Simulation summary

BiInSeS2 (P21/m), electrons / r2SCAN + spin-orbit coupling (remark: The undoped crystal's own electrons and holes change the coefficient by 10 μV/K or more up to 10¹⁸ per cm³ at 900 K, and the second set's often at heavier doping and lower temperature too. Those values hang on the gap, and on giving electrons and holes the same relaxation time. r2SCAN usually makes a gap too narrow. HSE06 gives these bands a gap of 1.35 eV) / Seebeck coefficient at 900 K (doping 1e+18 per cm³) -527 μV/K / Seebeck coefficient at 900 K (doping 1e+19 per cm³) -396 μV/K / Seebeck coefficient at 900 K (doping 1e+20 per cm³) -210 μV/K / Seebeck coefficient at 900 K (doping 1e+21 per cm³) -69 μV/K
monoclinic AgO5SnV (C2/c, No. 15), conduction electrons / r2SCAN + spin-orbit coupling / Seebeck coefficient at 900 K (doping 1e+18 per cm³) -669 μV/K / Seebeck coefficient at 900 K (doping 1e+19 per cm³) -471 μV/K / Seebeck coefficient at 900 K (doping 1e+20 per cm³) -276 μV/K / Seebeck coefficient at 900 K (doping 1e+21 per cm³) -100 μV/K
tetragonal As4SiSnZn2 (I-4, No. 82), p-type carriers / r2SCAN + spin-orbit coupling (remark: The undoped crystal's own electrons and holes change the coefficient by 10 μV/K or more up to 10¹⁸ per cm³ at 900 K, and the second set's often at heavier doping and lower temperature too. Those values hang on the gap, and on giving electrons and holes the same relaxation time. r2SCAN usually makes a gap too narrow. HSE06 gives these bands a gap of 1.31 eV) / Seebeck coefficient at 900 K (doping 1e+18 per cm³) 609 μV/K / Seebeck coefficient at 900 K (doping 1e+19 per cm³) 456 μV/K / Seebeck coefficient at 900 K (doping 1e+20 per cm³) 268 μV/K / Seebeck coefficient at 900 K (doping 1e+21 per cm³) 118 μV/K
tetragonal Cu2LaO2S2Y (P4mm, No. 99), p-type carriers / r2SCAN + spin-orbit coupling / Seebeck coefficient at 900 K (doping 1e+18 per cm³) 754 μV/K / Seebeck coefficient at 900 K (doping 1e+19 per cm³) 556 μV/K / Seebeck coefficient at 900 K (doping 1e+20 per cm³) 358 μV/K / Seebeck coefficient at 900 K (doping 1e+21 per cm³) 170 μV/K
monoclinic AlK3O3 (C2/m, No. 12), conduction electrons / r2SCAN + spin-orbit coupling / Seebeck coefficient at 900 K (doping 1e+18 per cm³) -537 μV/K / Seebeck coefficient at 900 K (doping 1e+19 per cm³) -341 μV/K / Seebeck coefficient at 900 K (doping 1e+20 per cm³) -158 μV/K
cubic sodium hexafluorophosphate (NaPF6) (Fm-3m, No. 225), conduction electrons / HSE06 + spin-orbit coupling / Seebeck coefficient at 900 K (doping 1e+18 per cm³) -578 μV/K / Seebeck coefficient at 900 K (doping 1e+19 per cm³) -381 μV/K / Seebeck coefficient at 900 K (doping 1e+20 per cm³) -193 μV/K
C12H22CaO14 (C2), electrons / r2SCAN + spin-orbit coupling (remark: The electrons are so heavy that they may hop rather than move in bands, which the calculation assumes) / Seebeck coefficient at 900 K (doping 1e+18 per cm³) -756 μV/K / Seebeck coefficient at 900 K (doping 1e+19 per cm³) -558 μV/K / Seebeck coefficient at 900 K (doping 1e+20 per cm³) -359 μV/K / Seebeck coefficient at 900 K (doping 1e+21 per cm³) -156 μV/K
monoclinic BaH2O4Sn2 (P2_1/m, No. 11), p-type carriers / HSE06 + spin-orbit coupling / Seebeck coefficient at 900 K (doping 1e+18 per cm³) 714 μV/K / Seebeck coefficient at 900 K (doping 1e+19 per cm³) 516 μV/K / Seebeck coefficient at 900 K (doping 1e+20 per cm³) 318 μV/K / Seebeck coefficient at 900 K (doping 1e+21 per cm³) 126 μV/K
orthorhombic bismuth oxysulfide (Bi2O2S) (Pnnm, No. 58), p-type carriers / r2SCAN + spin-orbit coupling (remark: The undoped crystal's own electrons and holes change the coefficient by 10 μV/K or more up to 10¹⁸ per cm³ at 900 K, and the second set's often at heavier doping and lower temperature too. Those values hang on the gap, and on giving electrons and holes the same relaxation time. r2SCAN usually makes a gap too narrow. HSE06 gives these bands a gap of 1.25 eV) / Seebeck coefficient at 900 K (doping 1e+18 per cm³) 345 μV/K / Seebeck coefficient at 900 K (doping 1e+19 per cm³) 608 μV/K / Seebeck coefficient at 900 K (doping 1e+20 per cm³) 419 μV/K / Seebeck coefficient at 900 K (doping 1e+21 per cm³) 234 μV/K
rhombohedral Cu3SeTe3V (R3m, No. 160), p-type carriers / HSE06 + spin-orbit coupling / Seebeck coefficient at 900 K (doping 1e+18 per cm³) 532 μV/K / Seebeck coefficient at 900 K (doping 1e+19 per cm³) 373 μV/K / Seebeck coefficient at 900 K (doping 1e+20 per cm³) 204 μV/K / Seebeck coefficient at 900 K (doping 1e+21 per cm³) 102 μV/K
rhombohedral Al3GaO6 (R-3, No. 148), conduction electrons / HSE06 + spin-orbit coupling / Seebeck coefficient at 900 K (doping 1e+18 per cm³) -512 μV/K / Seebeck coefficient at 900 K (doping 1e+19 per cm³) -316 μV/K / Seebeck coefficient at 900 K (doping 1e+20 per cm³) -138 μV/K
monoclinic As2BK3 (C2/c, No. 15), conduction electrons / r2SCAN + spin-orbit coupling / Seebeck coefficient at 900 K (doping 1e+18 per cm³) -698 μV/K / Seebeck coefficient at 900 K (doping 1e+19 per cm³) -500 μV/K / Seebeck coefficient at 900 K (doping 1e+20 per cm³) -303 μV/K / Seebeck coefficient at 900 K (doping 1e+21 per cm³) -114 μV/K
rhombohedral Ag3S8SnY3 (R-3m, No. 166), p-type carriers / r2SCAN + spin-orbit coupling (remark: The undoped crystal's own electrons and holes change the coefficient by 10 μV/K or more up to 10¹⁹ per cm³ at 600 K and up to 10²⁰ at 900 K, and the second set's often at heavier doping and lower temperature too. Those values, of which some even have their sign reversed, hang on the gap, and on giving electrons and holes the same relaxation time. r2SCAN usually makes a gap too narrow. HSE06 gives these bands a gap of 1.05 eV) / Seebeck coefficient at 900 K (doping 1e+18 per cm³) -22 μV/K / Seebeck coefficient at 900 K (doping 1e+19 per cm³) 130 μV/K / Seebeck coefficient at 900 K (doping 1e+20 per cm³) 308 μV/K / Seebeck coefficient at 900 K (doping 1e+21 per cm³) 141 μV/K
orthorhombic AgGaLa2S5 (Cmc2_1, No. 36), p-type carriers / HSE06 + spin-orbit coupling / Seebeck coefficient at 900 K (doping 1e+18 per cm³) 810 μV/K / Seebeck coefficient at 900 K (doping 1e+19 per cm³) 612 μV/K / Seebeck coefficient at 900 K (doping 1e+20 per cm³) 414 μV/K / Seebeck coefficient at 900 K (doping 1e+21 per cm³) 219 μV/K
triclinic CdC2O4·3H2O (P-1, No. 2), p-type carriers / r2SCAN + spin-orbit coupling (remark: The holes are so heavy that they may hop rather than move in bands, which the calculation assumes) / Seebeck coefficient at 900 K (doping 1e+18 per cm³) 836 μV/K / Seebeck coefficient at 900 K (doping 1e+19 per cm³) 638 μV/K / Seebeck coefficient at 900 K (doping 1e+20 per cm³) 439 μV/K / Seebeck coefficient at 900 K (doping 1e+21 per cm³) 241 μV/K
monoclinic CrFO4Y (C2/m, No. 12), conduction electrons / r2SCAN + spin-orbit coupling / Seebeck coefficient at 900 K (doping 1e+18 per cm³) -769 μV/K / Seebeck coefficient at 900 K (doping 1e+19 per cm³) -571 μV/K / Seebeck coefficient at 900 K (doping 1e+20 per cm³) -374 μV/K / Seebeck coefficient at 900 K (doping 1e+21 per cm³) -189 μV/K